rev-vdW-DF2 gives CH3CH2O on (CH3)3CN/Mo(110) at a precoverage of 2.9 (CH3)3CN/nm² (1.75 nm² surface supercell) (remark: this method missed its lab check on clean surfaces; the clean surface's cell may differ in width) an E_ads − E_ads(clean surface), positive if weaker of 0.45 eV. optB88-vdW on rev-vdW-DF2 geometries predicts that an ordered monolayer of the alcohol C4H10O (R-OH → RO* + ½ H2, R = butyl) on bare Pt(111) substrate (remark: this kind of calculation missed its lab check) has a grafting density σ with minimum energy per molecule (σ = 3.75, 4.28 or 5) of 3.75 molecules/nm². HSE06 on r2SCAN geometries predicts that an O atom (bonded to 1 In and 3 Zn; 3.75 Å from the defect) at interstitial H (charge +1; as a hydroxyl; nearest metals Zn at 2.4 Å, Zn at 2.4 Å, Zn at 2.6 Å, Zn at 2.6 Å and In at 2.6 Å) in amorphous In-Zn oxide (In:Zn = 1:3) (remark: such values missed their lab check; a learned potential made the glass) has a NQCC C_Q for ¹⁷O of 1.72 MHz. DD-r2SCAN gives Pd substituting for Zr in monoclinic ZrO2 in P2_1/c (net magnetization 1 μB (q = -1), 0 μB (q = -2), metastable geometry for q = -2) (remark: a lower electronic state was found; such values missed their lab check) an Eem^vert (e⁻ capture, initial q = -1) of 1.33 eV and a vertical excitation energy from the defect level to the CBM, initial charge state -2 of 3.46 eV. r2SCAN+rVV10 gives the reaction Zr* + 4 F* + Zn(C2H5)2(g) → Zr vacancy + ZrF3(C2H5)(g) + ZnF(C2H5)(g) at a top Zr atom (originally bonded to 6 F) on ZrF4 (amorphous) (surface unit cell of 1.39 nm²) (remark: this method missed its lab check on which materials etch; one site of one small amorphous model) an overall ΔE per removed atom of 4.09 eV. r2SCAN+rVV10 gives wurtzite AlN with Zn on 12.5% of the cation sites and Sn on 12.5% of the cation sites (stress-free, one quasi-random Al36Zn6Sn6N48 cell, uniform polarization reversal through the layered hexagonal structure) a mean anion displacement relative to the cations of 1.213 Å and an average effective charge carried by an anion during switching of -2.97 e. spin-polarized r2SCAN+rVV10 on geometries relaxed without spin gives a shorted capacitor of tetragonal (P4mm) PbTiO3 (001) between Al(001) electrodes (16 cation planes thick, ending in TiO2 below and PbO above, fcc Al strained to fit the film, abrupt single-domain model) (remark: not checked against measurements; an electrode reconstructed) a net energy change on reversing the polarization from down to up of -0.62 J m⁻². r2SCAN+rVV10 gives the band of the antisymmetric Mo-F stretch of F bonded to Mo (one mode per cell) at the reacting site after the step O-H* + O-MoF5* → (O)2MoF4* + HF (earlier: MoF6 binds at O-H and loses F as HF) on hydroxylated α-Al2O3(0001) (15.3 bridging OH/nm²) (1.4 nm² supercell) (remark: the product may have lower forms; less sure, as it couples to atoms that were held) a participation of the named motion in the band of 51 %.